DFT results

PET-OMAD-S (machine-learned potential) gives ordered BaS0.2Se0.8 (space group Immm, orthorhombic) a bulk modulus B_0 of 39 GPa.